monoclinic Nb₂PtS₄Se₂ in C2/m, #12 by r2SCAN+D3(BJ) → average layer-to-layer distance 5.956 Å
HfTe5 in Cm by HSE06+D3 → average layer-to-layer distance 7.117 Å
monoclinic SnVSe₄ in C2/m, #12 by r2SCAN+D3(BJ) → average layer-to-layer distance 6.014 Å
monoclinic HfSSe in Cm, #8 by HSE06+D3 → average layer-to-layer distance 6.208 Å
monoclinic W₃NbS₇Se in Cm, #8 by r2SCAN+D3(BJ) → average layer-to-layer distance 6.117 Å
monoclinic HfSnSe₃ in P2₁/m, #11 by r2SCAN+rVV10 → average layer-to-layer distance 9.473 Å
monoclinic TiZrHf₂Se₈ in P2, #3 by HSE06+D3 → average layer-to-layer distance 6.282 Å
monoclinic Ga₂Se₅ in C2/m, #12 by HSE06+D3 → average layer-to-layer distance 6.373 Å
monoclinic BiSb₅SeTe₈ in Cm, #8 by HSE06+D3 → average layer-to-layer distance 10.30 Å
monoclinic Zr₂SeTe₃ in Pm, #6 by r2SCAN+D3(BJ) → average layer-to-layer distance 6.656 Å
IrSnS4 in C2/m by r2SCAN+D3(BJ) → average layer-to-layer distance 5.395 Å
monoclinic V₂Se₃ in C2/m, #12 by r2SCAN+D3(BJ) → average layer-to-layer distance 6.499 Å